DFT results

| Compound | Space group | System | measured | Functional | Remark | Result |
|---|---|---|---|---|---|---|
| orthorhombic Bi1 Cs1 Sb2 Sn3 | Pnma | - | - | DFT-HSE06 | - | ΔE_f -0.19 eV per atom |
| hexagonal Al1 Be3 Cu1 O5 | P6_3mc | - | - | DFT-HSE06 | - | computed band gap 3.72 eV |
| tetragonal Al1 Li1 Mg2 S4 | I-4 | temperature: 300 | - | Boltzmann equation in the hybrid HSE06 | - | average lattice thermal conductivity at 300 K from the Boltzmann transport equation (HSE06) 17.55 W/mK; lowest directional lattice thermal conductivity at 300 K from the Boltzmann transport equation with HSE06 15.71 W/mK; κ_L,max/κ_L,min at 300 K (HSE06, BTE) 1.18; mean frequency-normalised phonon linewidth at 300 K from HSE06 Boltzmann transport 0.75 %; wave-like tunneling fraction of κ_L at 300 K from the Boltzmann transport equation with HSE06 0.69 % |
| orthorhombic dicobalt phosphide | - | - | formation enthalpy = -45 kcal/mol (298 K) | the RPA on formation and cohesion (on r²SCAN's orbitals) | from ferromagnetic hcp Co | RPA-calculated E_form -0.36 eV per atom |
| rhombohedral Pd2 Rb1 Te3 | R-3m | - | - | r²SCAN+rVV10 | - | mean atomic volume 30.5 Å^3/atom |
| trigonal Ba1 Bi2 Mg2 (11-22) | P-3m1 | - | - | DFT-r2SCAN | - | surface formation energy 0.55 J/m2 |
| rhombohedral Be1 Cu2 Sr1 (11-26) | R-3m | - | - | DFT-r2SCAN | - | work function φ 3.05 eV |
| AgSbTe | C2/m | - | - | r²SCAN+rVV10 | - | crystallographic density D_x 7.10 g/cm^3; energy above the convex hull of competing phases 50 meV atom⁻¹; cohesive energy (E_coh) 2.85 eV per atom; density of states at the Fermi energy 0.21 per eV per atom |
| BaCu2GeSe4 | P3121 | - | - | r²SCAN+rVV10 | - | G 27 GPa; elastic modulus 70 GPa |
| rhombohedral aluminum monosulfide (AlS) | R3m | - | - | HSE06+D3 | - | computed band gap 2.08 eV |
| Mo3Sb5Te2 | I4/mmm | - | - | DFT-HSE06 | - | computed band gap 1.15 eV |
| rhombohedral B1 Co1 O3 | R-3c | - | - | r²SCAN, Reuss's bound at 300 K | - | B_R (300 K, r2SCAN) 224.6 GPa |
| chalcopyrite BeSiAs2 | - | carriers: holes | - | a model fitted to full electron-phonon transport (PBEsol, on bands fitted to HSE06's, with spin-orbit coupling) | - | maximum p-type power factor (direction-averaged, from a model fitted to full matrix elements) 35 μW/(cm K²) |
| trigonal Ga1 Se1 Si3 | P-3m1 | temperature: 300 | - | r²SCAN+rVV10 | - | average lattice thermal conductivity κ_L at 300 K without isotope scattering (Boltzmann transport equation, r2SCAN) 27.08 W/mK; 4-phonon to total scattering rate ratio for heat-carrying modes (phonon BTE, r2SCAN, 300 K) 7.7 %; phonon mean free path at 50% cumulative lattice thermal conductivity at 300 K (BTE, r2SCAN) 101.5 nm |
| rhombohedral Ba3 O9 Y4 (10-14) | R-3c | - | - | DFT-r2SCAN | - | surface formation energy 0.95 J/m2 |
| orthorhombic beryllium chloride (BeCl2) | Cmce | (001) surface | - | r²SCAN+rVV10 | - | surface formation energy 0.12 J/m2 |